Calculated properties

Calculations on ZnVAlO4 [Imma] with HSE06 hybrid DFT yield a maximum atom-resolved spin moment of 1.655 μB.

Calculations on perovskite ScVO3(001) (t_film = 7.5 Å) with r2SCAN+rVV10 yield a maximum atom-resolved spin moment of 1.614 μB.

With AM05, we obtain for Ag substituting for Mn in β-Mn3Al9Si (sublattice concentration 1/6) a maximum atom-resolved spin moment of 0.987 μB.

With vdW-DF2, we obtain for BaFeS2O8 [No. 147] a maximum atom-resolved spin moment of 3.602 μB.

With r2SCAN meta-GGA, we obtain for the (100) surface of AmOCl [P4/nmm] (9.9 Å film) a maximum atom-resolved spin moment of 6.023 μB.

Calculations on Fe substituting for Cu (site 1 of 3) in γ-CuMoO4 (sublattice concentration 1/6) with r2SCAN meta-GGA yield a maximum atom-resolved spin moment of 3.919 μB.

Calculations on SrMn2F6 [P-31m] with r2SCAN meta-GGA yield a maximum atom-resolved spin moment of 4.432 μB.

With HLE17, we obtain for LaNi2O4 [No. 15] a maximum atom-resolved spin moment of 0.502 μB.

Calculations on NiVO4 [No. 15] with PBEsol+SOC yield a maximum atom-resolved spin moment of 0.711 μB and a largest magnitude of the atomic orbital moment μL of 0.061 μB.

With GAM, we obtain for the (110) surface of K2MnHgCl6 [P-1] (3.6 Å film) (remark: not the ground state) a maximum atom-resolved spin moment of 4.515 μB.

With HSE06 hybrid DFT, we obtain for a neutral Pt vacancy (next to 4 Fe, 6 Ni and 2 Pt) in Fe2Pt3Ni3 [No. 22] (32-atom supercell) a maximum atom-resolved spin moment of 3.659 μB.

With r2SCAN meta-GGA, we obtain for MgV2P2O10 [No. 12] a maximum atom-resolved spin moment of 0.788 μB.

Calculations on a neutral Cl vacancy in Cs2HfF4Cl2 [No. 12] (36-atom supercell) with TM (remark: doubtful: differences from other cells or methods may come from unequal k-meshes, smearings or other settings) yield a maximum atom-resolved spin moment of 0.296 μB.

Calculations on Mn2CoAl [No. 216] with AM05 (remark: doubtful: the moment doesn't fit the electron count, so bands are partly filled on this k-mesh) yield a maximum atom-resolved spin moment of 3.185 μB.

Calculations on YCr2O6 [No. 162] with HSE06 hybrid DFT yield a maximum atom-resolved spin moment of 1.892 μB.

Calculations on a (110) film of Rb2MnCu2Te4 (approximately 8 Å thick, indexed in the ordered unit cell, with S on the outermost Te sites) with HSE06 hybrid DFT yield a maximum atom-resolved spin moment of 3.675 μB.

With DFT (PBEsol), we obtain for Re substituting for Al (4-fold site) in theta-Al2O3 [No. 12] (12.5% Re-doped) (remark: doubtful: two programs disagree under PBEsol) a maximum atom-resolved spin moment of 1.069 μB.

With HSE06 hybrid DFT, we obtain for PbMn2Cl6 [No. 162] a maximum atom-resolved spin moment of 4.627 μB.

With DFT (PBEsol), we obtain for PbMn2O6(11-20) [No. 162] (t_film = 4.9 Å) (remark: not the ground state) a maximum atom-resolved spin moment of 1.495 μB.

With EV93, we obtain for RbCrCl3 [C2/c] (remark: not the ground state) a maximum atom-resolved spin moment of 3.692 μB.

With HSEsol, we obtain for a (001) film of MnO2 (thickness of about 10 Å, with substitution of the outermost O by S) a maximum atom-resolved spin moment of 3.027 μB.

With HSE06 hybrid DFT, we obtain for Pb substituting for Ru in RuAl2 [No. 139] (4.17% Pb-doped) a maximum atom-resolved spin moment of 0.196 μB.

With HISS, we obtain for the (110) surface of TaMn4Al3 [P4/mmm] (4.2 Å film) a maximum atom-resolved spin moment of 4.255 μB.

Calculations on Br substituting for O (4-fold site) in Ba4Ta2O9 [P63/m] (1 in 18) with TASK (remark: doubtful: differences from other cells or methods may come from unequal k-meshes, smearings or other settings) yield a maximum atom-resolved spin moment of 0.609 μB.